Ba2PtZn3Ga4 (P-4m2); DFT (r2SCAN); colour CIELAB (L*): 81; colour CIELAB (a*): 0.00; colour CIELAB (b*): 6; colour CIELAB (C*): 6
Sc4NiPd2Zn (#166); DFT (r2SCAN); plasma frequency: 5.09 eV; rms Fermi velocity: 4.84 ×10⁵ m/s; resistivity times mean free path: 9.71 ×10⁻¹⁶ Ω m²; lowest plasma frequency: 4.90 eV; highest plasma frequency: 5.18 eV; resistivity times mean free path along best axis: 9.33 ×10⁻¹⁶ Ω m²
Ba3BiAs (P21/c); r2SCAN+rVV10; volume: 41.5 Å³/atom
La3Ag2Zn (#123); DFT (r2SCAN); plasma frequency: 3.93 eV; rms Fermi velocity: 4.78 ×10⁵ m/s; resistivity times mean free path: 16.6 ×10⁻¹⁶ Ω m²; lowest plasma frequency: 3.03 eV; highest plasma frequency: 4.31 eV; resistivity times mean free path along best axis: 14.6 ×10⁻¹⁶ Ω m²
Zr5Si3Bi (#193); DFT (r2SCAN); colour CIELAB (L*): 76; colour CIELAB (a*): 5; colour CIELAB (b*): 2; colour CIELAB (C*): 6
TbCr4Al8 (#139); DFT (r2SCAN); volume: 16.2 Å³/atom
Zr2Mn3Ge (#194); DFT (r2SCAN); nearest neighbours (Mn–Mn): 2.58 Å; nearest neighbours (Mn–Ge): 2.60 Å; nearest neighbours (Zr–Mn): 2.94 Å
SmIrGe2 (#71); DFT (r2SCAN); resistivity times mean free path along worst axis: 51.9 ×10⁻¹⁶ Ω m²
K2CaI2Br2 (#71); r2SCAN+rVV10; formation energy: -1.91 eV/atom
Li2U3O7(PO4)2 (#141); hybrid DFT (HSE06); computed least direct gap: 4.54 eV; computed band gap with spin-orbit coupling: 4.10 eV; computed least direct gap with spin-orbit coupling: 4.15 eV
ZrTaSb (I4/mmm); DFT (r2SCAN); states at Fermi level with spin-orbit coupling: 0.44 per eV per atom
Li2SeO3 (#2); r2SCAN+rVV10; elastic constant (C24): 0.2 GPa; elastic constant (C25): 0.4 GPa; elastic constant (C26): -0.5 GPa; elastic constant (C34): 1.0 GPa; elastic constant (C35): -0.1 GPa; elastic constant (C36): -0.5 GPa
CaFeZnP (#129); DFT (r2SCAN); states at the Fermi level: 0.50 per eV per atom
Y2Pt2In3 (#12); DFT (r2SCAN); states at the Fermi level: 0.71 per eV per atom
CaNi2B (#180); DFT (r2SCAN); plasma frequency: 2.58 eV; rms Fermi velocity: 2.60 ×10⁵ m/s; resistivity times mean free path: 20.3 ×10⁻¹⁶ Ω m²; lowest plasma frequency: 2.32 eV; highest plasma frequency: 3.04 eV; resistivity times mean free path along best axis: 15.5 ×10⁻¹⁶ Ω m²
LaMgRuIn3 (#51); DFT (r2SCAN); volume: 22.9 Å³/atom
EuPdCd (Pnma); DFT (r2SCAN); mean Bader basin volume (Eu): 20.9 Å³; mean Bader basin volume (Pd): 26.1 Å³; mean Bader basin volume (Cd): 23.1 Å³
Cu2Au4Al3 (#15); DFT (r2SCAN); resistivity times mean free path along worst axis: 16.8 ×10⁻¹⁶ Ω m²
Bi2Ga2Cr2O9 (#55); r2SCAN+U shifted to the HSE06 gap; refractive index at long wavelengths: 2.09; electronic permittivity: 4.36; refractive index at 589 nm: 2.15; birefringence at long wavelengths: 0.009; birefringence at 589 nm: 0.011; Abbe number: 25
Li2CrZrS4 (#10); DFT (r2SCAN); volume: 17.2 Å³/atom
Fe5Ir (#65); DFT (r2SCAN); permittivity at 633 nm (ε1): -2.5; permittivity at 633 nm (ε2): 23
Sc5ZrP6 (#12); DFT (r2SCAN); formation energy: -1.69 eV/atom
Ti10PtSb5 (I422); DFT (r2SCAN); nearest neighbours (Pt–Sb): 2.64 Å; nearest neighbours (Ti–Ti): 2.64 Å; nearest neighbours (Ti–Sb): 2.76 Å
Ra2MgTeO6 (Fm-3m); hybrid DFT (HSE06); computed band gap: 3.57 eV